Ti2Ru4PtAl3 [No. 160], neutral platinum on the ruthenium site (site 2 of 4), 30-site supercell by DFT (r2SCAN) → average outward relaxation of the first-neighbor shell around the defect 0.052 Å, maximum host-atom displacement 0.089 Å